Calculated properties

MgF2(100) (P4_2/mnm) on PbS(100) (Fm-3m) was studied in r2SCAN+rVV10 with HSE06 band edges, where its valence band discontinuity ΔE_v (positive if higher in the film) equals -7.10 eV and its conduction band discontinuity ΔE_c (positive if higher in the film) equals 2.09 eV. GaF3(10-14) (R-3c) on CuI(110) (F-43m) was studied in r2SCAN+rVV10 with HSE06 band edges, where its valence band discontinuity ΔE_v (positive if higher in the film) equals -6.46 eV and its conduction band discontinuity ΔE_c (positive if higher in the film) equals -1.25 eV. MgCl2(0001) (P-3m1) on HfS2(0001) (P-3m1) was studied in r2SCAN+rVV10 with HSE06 band edges, where its valence band discontinuity ΔE_v (positive if higher in the film) equals -2.16 eV and its conduction band discontinuity ΔE_c (positive if higher in the film) equals 3.00 eV. Within r2SCAN+rVV10 with HSE06 band edges, Fm-3m SrO(100) on P42/nmc ZrO2(001) is found to have a valence band discontinuity ΔE_v (positive if higher in the film) of 2.10 eV and a conduction band discontinuity ΔE_c (positive if higher in the film) of 1.18 eV. Within r2SCAN+rVV10 with HSE06 band edges, CaO(100) (Fm-3m) on CdS(10-10) (P6_3mc) is found to have a valence band discontinuity ΔE_v (positive if higher in the film) of -1.10 eV and a conduction band discontinuity ΔE_c (positive if higher in the film) of 2.02 eV. Within r2SCAN+rVV10 with HSE06 band edges, R3m MoS2(0001) on P-62m CaP(10-10) is found to have a valence band discontinuity ΔE_v (positive if higher in the film) of -0.733 eV and a conduction band discontinuity ΔE_c (positive if higher in the film) of -0.349 eV. R-3m LiCoO2(0001) on C2/m NiPS3(001) was studied in r2SCAN+rVV10 with HSE06 band edges, where its valence band discontinuity ΔE_v (positive if higher in the film) equals 0.339 eV and its conduction band discontinuity ΔE_c (positive if higher in the film) equals 1.60 eV. P63mc AlN(10-10) on R-3m RbDyO2(0001) was studied in r2SCAN+rVV10 with HSE06 band edges (remark: 4f levels left out), where its valence band discontinuity ΔE_v (positive if higher in the film) equals -3.42 eV and its conduction band discontinuity ΔE_c (positive if higher in the film) equals -2.81 eV.